| formula | symmetry | case | theory | remark | result |
|---|---|---|---|---|---|
| MgZrNi2Bi2 | I-42d | (110) surface, 4.4 Å film | LDA | - | theoretical Eg 0.31 eV |
| hexagonal zirconium iron antimonide ZrFeSb(11-20) | P63mc | 8.6 Å thick | MS0 | - | net spin moment 0.66 Bohr magnetons per atom |
| Zr-Ga-Al compound ZrGa2Al3 | - | thin (001)-oriented layer, ~12 Å thick, indexed on the ordered crystal's axes | HSE06 | - | E_vac − EF 4.06 eV |
| chromium palladium carbide Cr2Pd2C | - | thin (10-11)-oriented layer, roughly 7 angstroms thick, using the ordered phase's crystallographic axes, outermost chromium atoms replaced by titanium | r²SCAN | - | N(E) within ~0.2 eV of EF 0.775 states/eV per atom |
| Mg2ZnS2Se | Cmc21 | (100) surface, 6.0 Å film | LDA | doubtful: it includes the strain energy of another functional's geometry | γ_surf 0.69 J/m^2 |
| hexagonal AuTi4SiN2 | P-6m2 | - | r²SCAN | - | unit cell dimension a 3.010 Å; lattice parameter c 13.10 Å |
| tetragonal Mn-Au compound MnAu3(100) | I4/mmm | 6.0 Å thick | PBEsol | - | N(E) within ~0.2 eV of EF 0.480 states/eV per atom; largest atomic spin magnetic moment 4.231 μB |
| monoclinic titanium molybdenum silicide Ti2Mo3Si4 | P21/c | - | PBEsol | without LO-TO splitting | top zone-centre optical mode 476 cm^-1 |
| tetragonal titanium tin telluride Ti4SnTe8 | I-4m2 | neutral tellurium vacancy (VTe) (3-fold site), 26 atoms per supercell | TM | - | N(E) within ~0.4 eV of EF 0.561 states/eV per atom; spin polarisation of the electronic states near the Fermi level 40.93 %; net magnetic moment of the simulation cell (spin only) 6.347 μB; largest atomic spin magnetic moment 0.785 μB |
| trigonal HfCrCN | P3m1 | - | PBEsol+DMFT | - | maximum dynamically screened moment of a d shell in the paramagnetic state 2.590 μB; instantaneous d-shell moment (maximum over sites) 2.952 μB |
| orthorhombic Zr-Co-Sn compound Zr2Co2Sn | Cmmm | - | PBEsol | - | V/N 17.0 Å³ per atom |
| rhombohedral Sc-Ag-Cu-Al compound Sc4Ag2CuAl | R-3m | neutral silver antisite on the scandium site (AgSc) (8-fold site), 32 atoms per supercell | r2SCAN-L | - | N(E) within ~0.4 eV of EF 0.820 states/eV per atom |
| Cd5S3Se2 | Cm | P substituting for S (site 1 of 2), 1 in 9 | r²SCAN | - | unit cell dimension a 7.309 Å; b-axis length 21.22 Å; lattice parameter c 4.221 Å; mean distance between the dopant and its 4 nearest neighbours 2.505 Å; ΔV_atom/V_atom 0.005 % |
| tetragonal Zr-Pd-Zn compound Zr3Pd2Zn | P4mm | indium at the palladium position (InPd) (13-fold site), on 1 of 8 sublattice sites | r2SCAN+SOC | - | N(E) within ~0.4 eV of EF 0.687 states/eV per atom |
| cubic Pd-In compound Pd3In | Pm-3m | lutetium at the indium position (LuIn), on 1 of 8 sublattice sites | r²SCAN | - | N(E) within ~0.4 eV of EF 0.676 states/eV per atom |
| monoclinic GaScSi2O7 | C2 | - | SevenNet-l3i5 (machine-learned potential) | - | enthalpy of formation -2.72 eV/atom |